DFT results

Crystal; Case; Theory; Result
SiO2 cluster model Si(OH)3-OSi(OH)3 in the intermediate state of its Si–O bond-breaking reaction with HF2⁻ in water; "1 further explicit water, etchant at 1 mol/L, associative path; at this point: adduct"; B3LYP-D4/C-PCM; "Si-O distance (bond to the leaving group) 1.665 Å; Si-F distance (new bond) 1.762 Å; angle between the new bond and the bond to the leaving group 91 degrees"
the first intermediate in the aqueous cleavage of the Si-O bond of Si(OH)2F-OSiH3 (a cluster model of SiO2) by H3PO4 with H3O⁺; "3 further explicit waters, etchant at 1 mol/L, its parts already together, associative path; at this point: adduct"; B3LYP-D4/C-PCM; Si-O distance (bond to the leaving group) 1.649 Å
first transition state in the aqueous cleavage of the Si-O bond of Si(OCH3)2(CH=CH2)-OCH3 by acid hydrolysis with H3O⁺; "3 further explicit waters, etchant at 1 mol/L, associative path; at this point: Si-O forms and H transfer"; B3LYP-D4/C-PCM; "Si-O distance (bond to the leaving group) 1.775 Å; magnitude of the imaginary frequency 125 cm-1; Si-O distance (forming bond) 2.397 Å; angle between the forming bond and the bond to the leaving group 174 degrees"
second intermediate in the aqueous cleavage of the Si-O bond of Si(OPO(OH)2)(OSiH3)2-OSiH3 (a cluster model of SiO2) by acid hydrolysis with H3O⁺; "3 further explicit waters, etchant at 1 mol/L, associative path; at this point: adduct"; B3LYP-D4/C-PCM; Si-O distance (bond to the leaving group) 1.847 Å
the transition state of the gas-phase reaction Si(CH3)3(OCH3) + SiH3OH → Si(CH3)3(OSiH3) + CH3OH; "singlet path; second reactant: a molecular model of a lone silanol, in its smallest model; surface modeled: silica"; ωB97X-D3(BJ); "Si-O distance (breaking bond) 1.88 Å; Si-O Mayer bond order (breaking bond) 0.68; H-O distance (breaking bond) 1.38 Å; H-O Mayer bond order (breaking bond) 0.25; Si-O distance (forming bond) 2.03 Å; Si-O Mayer bond order (forming bond) 0.55"
the third transition state in the aqueous cleavage of the Si-O bond of SiF3-OSi(OH)2F (a cluster model of SiO2) by OH⁻; "3 further explicit waters, etchant at 1 mol/L, associative path; at this point: Si-O forms"; B3LYP-D4/C-PCM; "Si-O distance (bond to the leaving group) 1.707 Å; magnitude of the imaginary frequency 42 cm-1; Si-O distance (forming bond) 2.521 Å; angle between the forming bond and the bond to the leaving group 85 degrees"
third intermediate in the aqueous cleavage of the Si-O bond of Si(OSiH3)F2-OSiH3 (a cluster model of SiO2) by water (helped by NH4⁺); "3 further explicit waters, etchant at 1 mol/L, associative path; at this point: adduct"; B3LYP-D4/C-PCM; Si-O distance (bond to the leaving group) 1.646 Å
first activated complex formed when an aqueous OH⁻ ion breaks the silicon–oxygen bond of the SiO2 model compound Si(OSiH3)(OH)2-OSiH3; "3 further explicit waters, etchant at 1 mol/L, associative path; at this point: Si-O forms and H transfer"; B3LYP-D4/C-PCM; "Si-O distance (bond to the leaving group) 1.673 Å; magnitude of the imaginary frequency 169 cm-1; Si-O distance (forming bond) 2.428 Å; angle between the forming bond and the bond to the leaving group 177 degrees"
second intermediate in the aqueous cleavage of the Si-O bond of SiF3-OB(OH)3⁻ (a cluster model of borosilicate glass) by HF; "3 further explicit waters, etchant at 1 mol/L, associative path; at this point: adduct"; B3LYP-D4/C-PCM; Si-O distance (bond to the leaving group) 1.696 Å
first transition state in the aqueous cleavage of the Si-O bond of Si(CH3)3-OSiH3 (a cluster model of a low-k organosilicate) by HF2⁻; "3 further explicit waters, etchant at 1 mol/L, associative path; at this point: Si-F forms"; B3LYP-D4/C-PCM; "Si-O distance (bond to the leaving group) 1.807 Å; magnitude of the imaginary frequency 114 cm-1; Si-F distance (forming bond) 2.279 Å; angle between the forming bond and the bond to the leaving group 173 degrees"
exit-channel complex of the gas-phase Si(OCH3)3(CH2CH2CH3) + HOSiH2OSiH2OH → Si(OCH3)2(CH2CH2CH3)(OSiH2OSiH2OH) + CH3OH reaction; "singlet; path: proton relay through the neighboring OH; second reactant: a molecular model of a pair of neighbouring silanols; surface modeled: silica"; ωB97X-D3(BJ); "Si-O distance (bond that the reaction forms) 1.62 Å; Si-O Mayer bond order (bond that the reaction forms) 1.15; H-O distance (bond that the reaction forms) 0.98 Å"
the intermediate in the aqueous cleavage of the Si-O bond of Si(OH)2-O in the ring Si(OH)2O(SiH2O)2 (a cluster model of strained SiO2) by HF; "3 further explicit waters, etchant at 1 mol/L, associative path; at this point: adduct"; B3LYP-D4/C-PCM; "Si-O distance (bond to the leaving group) 1.794 Å; Si-F distance (new bond) 1.733 Å; angle between the new bond and the bond to the leaving group 176 degrees"